We ran r2SCAN+rVV10 on (cyclopentadienyl)tris(dimethylamido)hafnium adsorbed on a full inhibitor layer of pivalic acid (bound by tBuCOOH + OH* → C5H9O2* + H2O; 3.3 per nm²) on amorphous HfO2 with 6.7 OH/nm² (surface cell area 1.19 nm²) (remark: one patch of a glass that a learned potential made) and found that its nearest-neighbour distance from the molecule's Hf to inhibitor H is 3.46 Å, its height of the precursor's Hf relative to the undisturbed layer's topmost non-H atom is 2.3 Å and its Q_Bader(adsorbate) is 0.01 e.
We ran r2SCAN+rVV10 on HfCl4 adsorbed on a full inhibitor layer of trimethoxy(propyl)silane (bound by Si(nPr)(OMe)3 + H* → SiC5H13O2* + CH4O; 2.3 per nm²) on hydroxylated monoclinic ZrO2(-111), with 4.5 bridging OH per nm² (1.33 nm² cell) and found that its nearest-neighbour distance from the molecule's Hf to inhibitor H is 3.15 Å, its height of the precursor's Hf relative to the undisturbed layer's topmost non-H atom is 2.0 Å and its Q_Bader(adsorbate) is 0.00 e.
When HfCl4 adsorbed on a full inhibitor layer of butanethiol (bound by BuSH + OH* → C4H9S* + H2O; 5.6 per nm²) on Cu2O(100) with a bridging OH density of 5.6 nm⁻², as a model of the native oxide on Cu (surface cell area 1.43 nm²) is calculated with r2SCAN+rVV10, the nearest-neighbour distance from the molecule's Hf to inhibitor H is 3.01 Å, the height of the precursor's Hf relative to the undisturbed layer's topmost non-H atom is 3.4 Å and the Q_Bader(adsorbate) is 0.00 e.
We ran r2SCAN+rVV10 on HfCl4 adsorbed on a full inhibitor layer of butanethiol (bound by BuSH → C4H9S* + ½ H2; 5.4 per nm²) on bare Pt(111) surface (surface cell area 1.67 nm²) and found that its nearest-neighbour distance from the molecule's Hf to inhibitor H is 2.86 Å, its height of the precursor's Hf relative to the undisturbed layer's topmost non-H atom is 2.6 Å and its Q_Bader(adsorbate) is 0.00 e.
We ran r2SCAN+rVV10 on tetraisopropoxohafnium adsorbed on a full inhibitor layer of aniline (bound by aniline → C6H6N* + ½ H2; 5.4 per nm²) on bare Cu(111) surface (surface cell area 1.48 nm²) and found that its nearest-neighbour distance from the molecule's Hf to inhibitor H is 3.18 Å, its height of the precursor's Hf relative to the undisturbed layer's topmost non-H atom is 3.6 Å and its Q_Bader(adsorbate) is -0.01 e.
We ran r2SCAN+rVV10 on tetrakis(dimethylamido)hafnium adsorbed on a full inhibitor layer of aniline (bound by aniline → C6H6N* + H*; 4.5 per nm²) on clean C54-TiSi2(001) surface (surface cell area 1.57 nm²) (remark: the slab has a lower form) and found that its nearest-neighbour distance from the molecule's Hf to inhibitor H is 3.19 Å, its height of the precursor's Hf relative to the undisturbed layer's topmost non-H atom is 3.6 Å and its Q_Bader(adsorbate) is 0.00 e.
When tetrakis(dimethylamido)hafnium adsorbed on a full inhibitor layer of butylphosphonic acid (bound by BuPO3H2 → PC4H10O3* + ½ H2; 5.4 per nm²), less one molecule per cell, on bare W(110) surface (surface cell area 1.48 nm²) is calculated with r2SCAN+rVV10 (remark: the reference layer relaxed to a lower form), the nearest-neighbour distance from the molecule's Hf to inhibitor H is 3.12 Å, the height of the precursor's Hf relative to the undisturbed layer's topmost non-H atom is 3.0 Å and the Q_Bader(adsorbate) is 0.01 e.
We ran r2SCAN+rVV10 on tetrakis(dimethylamido)hafnium adsorbed on a full inhibitor layer of 1-hexyne (bound by BuCCH → C6H9* + ½ H2; 6.3 per nm²) on bare Ru(0001) surface (surface cell area 1.57 nm²) and found that its nearest-neighbour distance from the molecule's Hf to inhibitor H is 3.42 Å, its height of the precursor's Hf relative to the undisturbed layer's topmost non-H atom is 4.1 Å and its Q_Bader(adsorbate) is 0.01 e.
We ran r2SCAN+rVV10 on tetraisopropoxohafnium adsorbed on a full inhibitor layer of (dimethylamino)trimethylsilane (bound by SiMe3(NMe2) + H* → SiC3H9* + C2H7N; 2.8 per nm²) on amorphous SiO2 with 4.1 OH per nm² (1.45 nm² cell) (remark: one patch of a glass that a learned potential made; the slab has a lower form) and found that its nearest-neighbour distance from the molecule's Hf to inhibitor H is 3.04 Å, its height of the precursor's Hf relative to the undisturbed layer's topmost non-H atom is 2.6 Å and its Q_Bader(adsorbate) is 0.00 e.